Calculated properties

When cubic CaHfO₃ (under an applied pressure of 9 GPa) is calculated with r2SCAN, the volume per atom is 12.9 Å³/atom.
We ran HSE06@PBE on a sheet of MoSSe (+1% biaxial strain in its plane) (remark: doubtful) and found that its electron affinity χ is 4.23 eV.
We ran PBEsol on GeSi₃O₈ (space group #65) (biaxially strained by +0.8% in the (001) plane) and found that its volume per atom is 8.3 Å³/atom.
We ran MACE-MPA-0 (machine-learned potential) on ZrTi₄N₅ (space group #87) and found that its second-order elastic constant C44 is 110.7 GPa, its VRH Poisson's ratio is 0.265, its isotropic aggregate VP is 8.626 km/s, its polycrystalline shear wave velocity is 4.878 km/s and its elastic-constant Debye temperature TD is 745.0 K.